At the HSE level, F on O's site next to a vacancy of O in HfO2 (Pca21) shows a metastable transition level above valence band (-1/-2) of 5.36 eV, a metastable transition level below conduction band (-1/-2) of 0.73 eV, a metastable transition level above valence band (-2/-3) of 5.29 eV and a metastable transition level below conduction band (-2/-3) of 0.80 eV. At the HSE level, La on Hf's site next to W on Hf's site in HfZrO4 (Pc) (an ordered alloy) (remark: some electrons of La_Hf–W_Hf(-4) may be the host's own) shows a metastable transition level above valence band (-3/-4) of 5.00 eV and a metastable transition level below conduction band (-3/-4) of 0.58 eV. At the PBE0 level, a tin substitutional on aluminum (SnAl) in corundum (Al2O3) shows a metastable transition level above valence band (+1/0) of 6.34 eV and a metastable transition level above valence band (0/-1) of 6.09 eV. According to r²SCAN, Ca on Zr's site next to Si on Zr's site in monoclinic ZrO2 (P21/c) (remark: the host may rearrange around Ca_Zr–Si_Zr(0)) has a metastable transition level above valence band (0/-1) of 0.97 eV.